Calculated properties

compound, symmetry, system, functional, remark, result
"hydroxylated monoclinic HfO2(001), with 7.6 bridging OH per nm², then modified (OH replaced by F: 0.9 per nm²)", -, "recoil ejection of F from the surface, kick along the outward normal to the F atom, which has 2 F-Hf bonds to the surface and lies 0.60 Å below the highest atom, 1.06 nm² cell at 0 K", r2SCAN molecular dynamics, "not checked against measurements; the fragment may still share charge with the slab where its flight was stopped; from the kinematics of one elastic head-on hit from behind, so not a sputtering threshold", incident He ion energy Ei at which T_max reaches the recoil threshold 15.7 eV; incident Ne ion energy Ei at which T_max reaches the recoil threshold 9.04 eV; incident Ar ion energy Ei at which T_max reaches the recoil threshold 10.3 eV; incident Kr ion energy Ei at which T_max reaches the recoil threshold 15.0 eV; incident Xe ion energy Ei at which T_max reaches the recoil threshold 20.4 eV; min. e-beam energy for threshold recoil 73.0 keV
WSi2, I4/mmm, 0.2 at.% excess Si, RPBE + transition-state theory with r2SCAN vibrations, the same calculation in r2SCAN missed its lab check on diffusion in compounds; a lower path may exist; may not be converged with the cell's size, "diffusion activation energy Q of W in the c direction at 300 °C (net atomic transport, not tracer) 7.07 eV; lg D of W parallel to c at 100 °C, mass-transport diffusivity rather than tracer diffusivity, D in cm² s⁻¹ -95.2; lg D of W parallel to c at 300 °C, mass-transport diffusivity rather than tracer diffusivity, D in cm² s⁻¹ -61.9; lg D of W parallel to c at 400 °C, mass-transport diffusivity rather than tracer diffusivity, D in cm² s⁻¹ -52.7"
an extra La atom in densified amorphous SiO2, -, "charge +3, mean over cells' lowest sites", r²SCAN, this method missed its lab check; the glass is a bond-switching model, distance between La and the closest atom 2.29 Å
activated complex in the gas-phase protolytic reaction between TaCl5 and PH3 that yields Ta(PH2)Cl4 and HCl, -, singlet path, ωB97X-D3(BJ), -, forming H–Cl bond length 1.44 Å; Mayer bond order of the forming H-Cl bond 0.61
polar orthorhombic ZrO2 (space group Pca2_1) with 3.12% of the cations replaced by Al and 1.56% of the anions replaced by H, -, "stress-free, one quasi-random Zr31AlO63H cell", r2SCAN+rVV10, -, effective coordination number around H 2.9; mean bond length at H sites 2.062 Å
"gas-phase reaction Al(CH3CH(CH3)O)(CH3)2 + CF3 → Al(CH3C(CH3)O)(CH3)2 + CHF3, an abstraction", -, -, ωB97X-D3(BJ), -, molar activation entropy from infinitely separated reactants along the doublet reaction path at 1 bar and 298 K -182.6 J/(mol K); zero-point energy of the doublet transition state relative to the separated reactants -8.6 kJ/mol
wurtzite GaN, P63mc, "K on Ga's site, charge +1, spin 3/2, about Cs symmetry, nucleus: Ga with 4 N at 1.93 to 1.95 Å, 1.95 Å from the atom with the most spin, mean of 2 alike", DD-PBE0 on HSE06 geometries, a state with opposed spins is lower; the ground state is unsure; the isotropic part lacks core polarization, ⁶⁹Ga isotropic hyperfine coupling -28.4 MHz; ⁶⁹Ga anisotropic hyperfine parameter b (A∥ = a + 2b) 0.46 MHz
Si replacing Hf near the interface of (100)-oriented orthorhombic Hf0.5Zr0.5O2 on amorphous SiO2, -, "4.5 Å into the orthorhombic Hf0.5Zr0.5O2 from interface 1, at a site bonded to 7 O", TASK, one site in one model; the same calculation in HSE06 missed its lab check, thermodynamic transition level (0/-2) with respect to the valence band maximum of orthorhombic Hf0.5Zr0.5O2 4.76 eV
clean Cu(110), -, "O atom (in C6H5CoO; bonded to C) of the adsorbed product of the step CoCp(CO)2 → Co(C5H5)(CO)* + CO*, coverage 0.93 per nm²", r2SCAN+rVV10, the product may have lower forms, r(O-C) 1.18 Å; vertical offset Δz from the highest non-H atom of the pre-adsorption surface 2.4 Å
intermediate in the aqueous cleavage of the Si-O bond of Si(OH)2-O in the ring Si(OH)2O(SiH2O) (a cluster model of strained SiO2) by HF2⁻ with NH4⁺, -, "3 further explicit waters, etchant at 1 mol/L, its parts already together, associative path; at this point: adduct", B3LYP-D4/C-PCM, -, Si–O distance to the leaving group 1.841 Å; Si–F bond distance (new bond) 1.699 Å; angle between the newly formed bond and the leaving-group bond 173 deg
h-BN, P63/mmc, "(Si_B + O_N) complex, at the measured lattice, charge 0, atom: O with 2 B at 1.44 Å and 1 Si at 1.91 Å, part of the defect", PBEsol ΔSCF on r2SCAN geometries, such values missed their lab check, O 1s core-level binding energy shift relative to substitutional O on the N site in charge state +1 -2.59 eV
reaction Ir(MeCp)(cod)* → Ir(cyclo[CCH2CH2CHCHCH2CH2CH])(MeCp)* + H* on Ir(211) precovered with 7.7 NH per nm², -, "1.82 nm² cell, cod: 1,5-cyclooctadiene", optB88-vdW//rev-vdW-DF2, the same calculation in rev-vdW-DF2 missed its lab check on clean surfaces' barriers; DFT didn't follow the whole path; it binds differently on the clean surface, ΔETS relative to the clean surface (gas-phase reference for both) 3.90 eV
amorphous Si3N4 slab bearing 4.3 NH2 and 4.3 NH per square nanometer of surface, -, "etch step (*N)2(*NH)Si(NH2) + HCl(g) → (*N)(*NH)SiCl(NH2) + *NH (HCl breaking the Si-N back bond (to *N)), at the Si that starts bonded to N at 1.71, N at 1.71, N at 1.81 and N at 1.85 Å, whose 1.85 Å bond breaks, 1.16 nm² cell", r2SCAN+rVV10, "its edge-sharing tetrahedra may be unusually reactive; one patch of a glass that a learned potential made; one site of one small amorphous model; the surface is metastable, as it has a lower form", "zero-point term in the energy of reaction, referenced to the separated reactants 0.19 eV"
amorphous oxide with a metal composition of In:Ga:Zn = 1:4:1, -, "O atom (neighbours Ga at 1.84 Å (which has 4 O), Ga at 1.89 Å (5 O), Ga at 2.22 Å (5 O); 3.43 Å from the defect) at an O vacancy (charge 0; the missing O was bonded to 3 Ga; nearest metals Ga at 1.5 Å, Ga at 1.6 Å, Ga at 2.6 Å, Ga at 3.5 Å and Zn at 3.5 Å)", r²SCAN, such values missed their lab check; a learned potential made the glass, ¹⁷O C_Q 5.09 MHz; asymmetry parameter of the nuclear quadrupole interaction 0.60
"As DB [one Al, one Ga, one In back-bonded] near the Al2O3/As-terminated In0.5Ga0.5As(001) interface", -, "1.0 Å into the In0.5Ga0.5As from interface 2, the lower As-terminated (001) face of In0.5Ga0.5As against Al2O3, total charge 0, reaction: As• + H2O → As-OH + H", r²SCAN, "one path at one site in one model; a route with other bond changes is lower; the released atom ends up bonded, not free; an end point may not be fully relaxed; more than one step, with one saddle converged; the path dips below its start; HSE06 and r2SCAN have different tops; only H's modes are counted, with one too many at the saddle; not checked against measurements", "zero-point energy correction to the forward activation energy, with hydrogen -0.174 eV; zero-point energy contribution to the forward reaction barrier for deuterium -0.123 eV; zero-point contribution to the barrier of the back reaction with hydrogen -0.066 eV; ZPE(transition state) − ZPE(final state) for deuterium -0.047 eV; ZPE correction to ΔE_rxn with ordinary hydrogen (protium) -0.108 eV; zero-point energy correction to the reaction energy, with deuterium -0.077 eV"
InGaZnO4, P2/m, "(V_In + Ga_Zn) complex, with its cations ordered, on the In site with 6 O neighbours at a mean 2.19 Å, net spin 2 μB at charge 0 and 1 μB at charge -1", DD-r2SCAN, one charge is never the lowest (negative U); the same atoms are lower as another defect; such values missed their lab check, "photon energy of vertical emission on electron capture at charge 0, if radiative 1.18 eV; vertical absorption energy for exciting an electron from the defect at charge -1 to the conduction band 3.95 eV; vertical PL energy, valence band hole captured by the defect at q = -1 0.13 eV; vertical valence-band-to-defect transition energy, initial charge 0 2.90 eV"